Simulation summary

amorphous HfO2 with 6.7 OH per nm², HfCl4 adsorbed on a full inhibitor layer of benzoic acid (bound by PhCOOH + OH* → C7H5O2* + H2O; 5.0 per nm²), 1.19 nm² cell
functional: optB88-vdW//r2SCAN+rVV10
remark: not checked against measurements; one patch of a glass that a learned potential made
adsorption energy of the intact molecule, negative when bound: -0.57 eV

bare (100) face of TiN, reaction C2H5O* → C2H5* + O* at a full inhibitor layer of ethanol (bound by EtOH → C2H5O* + ½ H2; 6.7 per nm²), 1.78 nm² cell
functional: optB88-vdW//r2SCAN+rVV10
remark: r2SCAN+rVV10 missed its lab check on layers' densities and losses
barrier height: 1.90 eV